Simulation summary

compound  symmetry  theory  result
BaPd2F6  I4/mmm  r²SCAN  Ba 5p orbital occupancy per atom 5.9; barium 5p band centre (filled states only, valence band top at zero) -10.11 eV; Pd 4d orbital occupancy per atom 8.3; palladium 4d band centre (filled states only, valence band top at zero) -2.33 eV; F 2p orbital occupancy per atom 5.7; fluorine 2p band centre (filled states only, valence band top at zero) -3.79 eV
CaLaPdAg  F-43m  r²SCAN  La 5d orbital occupancy per atom 2.5; occupied La 5d band centre relative to E_F -1.80 eV; La 4f orbital occupancy per atom 0.1; occupied La 4f band centre relative to E_F -2.15 eV; Pd 4d orbital occupancy per atom 9.4; occupied Pd 4d band centre relative to E_F -2.86 eV
MgIr2Si2  P4/nmm  r²SCAN  Ir 5d orbital occupancy per atom 8.2; occupied Ir 5d band centre relative to E_F -3.78 eV; Si 3p orbital occupancy per atom 2.9; occupied Si 3p band centre relative to E_F -4.88 eV
SrAuAl  P63/mmc  r²SCAN  Au 5d orbital occupancy per atom 9.7; occupied Au 5d band centre relative to E_F -5.02 eV; Al 3p orbital occupancy per atom 2.7; occupied Al 3p band centre relative to E_F -2.09 eV
Cu5SnAs  P4/mmm  r²SCAN  As 4s orbital occupancy per atom 1.7; occupied As 4s band centre relative to E_F -12.18 eV; As 4p orbital occupancy per atom 4.3; occupied As 4p band centre relative to E_F -4.52 eV
AgC3N2H6S  P-1  r2SCAN+rVV10  Ag 4d orbital occupancy per atom 9.9; silver 4d band centre (filled states only, valence band top at zero) -2.27 eV; C 2p orbital occupancy per atom 2.7; carbon 2p band centre (filled states only, valence band top at zero) -4.95 eV; N 2p orbital occupancy per atom 3.9; nitrogen 2p band centre (filled states only, valence band top at zero) -4.69 eV
Y3SbSe  Pnma  r2SCAN+rVV10  Y 4d orbital occupancy per atom 2.2; occupied Y 4d band centre relative to E_F -2.21 eV; Sb 5s orbital occupancy per atom 1.5; occupied Sb 5s band centre relative to E_F -9.81 eV; Sb 5p orbital occupancy per atom 3.8; occupied Sb 5p band centre relative to E_F -3.06 eV
Rb2AcReN4  Pmn21  r²SCAN  Re 5d orbital occupancy per atom 4.3; rhenium 5d band centre (filled states only, valence band top at zero) -3.95 eV; N 2p orbital occupancy per atom 4.1; nitrogen 2p band centre (filled states only, valence band top at zero) -2.00 eV